First-principles data

Q: What does HSE06 ΔSCF on r2SCAN+rVV10 geometries give for a surface Ge atom (bonded to 2 Si and Ge, and to Zr of the adsorbate; 0.2 Å below the adsorbate-free surface's top heavy atom; one of 2 alike) beside intact adsorbed ZrCl4 on buckled-dimer Si₀.₅Ge₀.₅(100)p(2×2) surface without adsorbates (adsorbate coverage of 0.82 per nm²) (remark: its lab check passed, but had no case like this; one random arrangement of the alloy; a 3p hole stands in for the 3d one)?
A: The Ge 3d5/2 BE (vs. E_vac of the adsorbate-free surface, one-point calibration to experiment) is 33.53 eV and the Ge 3d5/2 core-level shift with respect to the substrate line is -0.40 eV.

Task: estimate the PBEsol ΔSCF on r2SCAN+rVV10 geometries result for a Ge atom (bonded to 4 O, and to Cu of the surface) of intact adsorbed Ge(OMe)4 on clean Cu(111) (adsorbate coverage of 1.14 per nm²) (remark: its lab check passed, but had no case like this; a 3p hole stands in for the 3d one; at best metastable, as a reacted form is lower).
Answer: EB(Ge 3d5/2) (EF = 0, calibrated to one experimental line) 29.70 eV

Q: What does PBEsol ΔSCF on r2SCAN+rVV10 geometries give for a surface Ge atom (bonded to 3 Ge, and to Sn of the adsorbate; 0.8 Å below the adsorbate-free surface's top heavy atom) beside the adsorbed product of the step Sn(NMe2)4 → Sn(NMe2)3* + NMe2* on bare (100)-oriented germanium surface with asymmetric dimers in a primitive (2×2) pattern (adsorbate coverage of 0.78 per nm²) (remark: its lab check passed, but had no case like this; a 3p hole stands in for the 3d one; the product may have lower forms)?
A: The Ge 3d5/2 BE (vs. E_vac of the adsorbate-free surface, one-point calibration to experiment) is 34.21 eV and the Ge 3d5/2 core-level shift with respect to the substrate line is 0.39 eV.